Simulation summary

Calculations on alpha-B with DSH yield a calculated widest gap near the Fermi level of 2.161 eV and a calculated gap between filled and empty levels of 2.161 eV. In experiments on B (β-rhombohedral, R-3m), the band gap is 1.5 eV (approximate).